Calculated properties

[r²SCAN] ferroelectric LiNbO3 [R3c], Pd on Li's site: nearest-neighbour Pd–O distance, charge state +3 = 1.99 Å, off-center distance of the Pd dopant, charge state +3 = 0.21 Å, nearest-neighbour Pd–O distance, charge state +1 = 2.16 Å, off-center distance of the Pd dopant, charge state +1 = 0.09 Å, nearest-neighbour Pd–O distance, charge state -1 = 2.13 Å, off-center distance of the Pd dopant, charge state -1 = 1.05 Å